First-principles data

- CoCuSn2 (space group P-6m2), uniaxially strained by -2% along [11-20]: PET-MAD-S 1.6 (machine-learned potential) average volume per atom 18 A^3/atom
- Sb2As2Se3Te3 (space group Pm): PBE+D3(BJ) average volume per atom 28 A^3/atom
- GeSi2O6 (space group C222): r2SCAN meta-GGA average volume per atom 14 A^3/atom
- HfTi3O8 (space group P2): SevenNet-0 (machine-learned potential) average volume per atom 11 A^3/atom